r2SCAN meta-GGA predicts that K6MgSi8 [No. 58] has a crystallographic density Dx of 1.71 g/cm³, an E_compound − E_competing phases of 38 meV atom⁻¹ and a cohesion energy of 3.04 eV/atom.